Calculated properties

Within mBEEF, TiCo4Pt (F-43m, #216) (remark: doubtful) is found to have a volume of 12.2 Å3/atom.
Within MACE-MPA-0 (machine-learned potential), Sc6RuTe2 (P-62m, #189) (ε = -2.25% along [1-100], all other strain components zero) is found to have a total energy per atom referenced to zero strain of 3.391 meV atom⁻¹ and a stress along the uniaxial loading direction (positive for tension) of -2.240 GPa.